beta-silver metavanadate [Cm]
functional: r²SCAN shifted to the HSE06 gap
onset of direct absorption at 1 per μm: 2.98 eV
calculated onset above band gap: 0.13 eV
onset of direct absorption at 10 per μm: 3.31 eV
direct absorption at 589 nm: 0.00 per μm
efficiency of an ideal solar cell 0.5 μm thick by direct absorption: 4.8 %

LiGa4VO8 [C2/m]
functional: r²SCAN+U shifted to the HSE06 gap
onset of direct absorption at 1 per μm: 3.40 eV
calculated onset above band gap: 0.54 eV
onset of direct absorption at 10 per μm: 5.15 eV
direct absorption at 589 nm: 0.00 per μm
efficiency of an ideal solar cell 0.5 μm thick by direct absorption: 1.0 %

RbPbPS4 [P212121]
functional: r²SCAN+rVV10 shifted to the HSE06 gap
onset of direct absorption at 1 per μm: 3.37 eV
calculated onset above band gap: 0.16 eV
onset of direct absorption at 10 per μm: 3.83 eV
direct absorption at 589 nm: 0.00 per μm
efficiency of an ideal solar cell 0.5 μm thick by direct absorption: 1.7 %

Mg7Si8O22(O2) [C2/m]
functional: r²SCAN shifted to the HSE06 gap
onset of direct absorption at 1 per μm: 5.70 eV
calculated onset above band gap: 0.01 eV
onset of direct absorption at 10 per μm: 8.95 eV
direct absorption at 589 nm: 0.00 per μm
efficiency of an ideal solar cell 0.5 μm thick by direct absorption: 0.0 %

MgCrP2O7 [P21/c]
functional: r²SCAN+U shifted to the HSE06 gap
onset of direct absorption at 1 per μm: 4.15 eV
calculated onset above band gap: 0.04 eV
onset of direct absorption at 10 per μm: 7.61 eV
direct absorption at 589 nm: 0.00 per μm
efficiency of an ideal solar cell 0.5 μm thick by direct absorption: 0.0 %

KNb3O6(SeO3)2 [Pbcm]
functional: r²SCAN shifted to the HSE06 gap
onset of direct absorption at 1 per μm: 4.11 eV
calculated onset above band gap: 0.29 eV
onset of direct absorption at 10 per μm: 4.71 eV
direct absorption at 589 nm: 0.00 per μm
efficiency of an ideal solar cell 0.5 μm thick by direct absorption: 0.0 %

RbCeCl5 [C2/c]
functional: r²SCAN+rVV10 shifted to the HSE06 gap
onset of direct absorption at 1 per μm: 3.00 eV
calculated onset above band gap: 0.05 eV
onset of direct absorption at 10 per μm: 3.21 eV
direct absorption at 589 nm: 0.00 per μm
efficiency of an ideal solar cell 0.5 μm thick by direct absorption: 4.5 %

K2IrCl5·H2O [Pnma]
functional: r²SCAN shifted to the HSE06 gap
onset of direct absorption at 1 per μm: 3.87 eV
calculated onset above band gap: 0.45 eV
onset of direct absorption at 10 per μm: 5.78 eV
direct absorption at 589 nm: 0.00 per μm
efficiency of an ideal solar cell 0.5 μm thick by direct absorption: 0.3 %

C2H6ClN3OS [P21/c]
functional: r²SCAN+rVV10 shifted to the HSE06 gap
onset of direct absorption at 1 per μm: 4.90 eV
calculated onset above band gap: 0.10 eV
onset of direct absorption at 10 per μm: 5.12 eV
direct absorption at 589 nm: 0.00 per μm
efficiency of an ideal solar cell 0.5 μm thick by direct absorption: 0.0 %

GdY15O24 [C2]
functional: r²SCAN shifted to the HSE06 gap
onset of direct absorption at 1 per μm: 5.71 eV
calculated onset above band gap: 0.12 eV
onset of direct absorption at 10 per μm: 6.45 eV
direct absorption at 589 nm: 0.00 per μm
efficiency of an ideal solar cell 0.5 μm thick by direct absorption: 0.0 %

NaY2PaS6 [R3]
functional: r²SCAN+rVV10 shifted to the HSE06 gap
onset of direct absorption at 1 per μm: 3.38 eV
calculated onset above band gap: 0.03 eV
onset of direct absorption at 10 per μm: 3.65 eV
direct absorption at 589 nm: 0.00 per μm
efficiency of an ideal solar cell 0.5 μm thick by direct absorption: 1.8 %

K2RuONBr5 [Pnma]
functional: r²SCAN+rVV10 shifted to the HSE06 gap
onset of direct absorption at 1 per μm: 3.38 eV
calculated onset above band gap: 0.27 eV
onset of direct absorption at 10 per μm: 3.82 eV
direct absorption at 589 nm: 0.00 per μm
efficiency of an ideal solar cell 0.5 μm thick by direct absorption: 1.7 %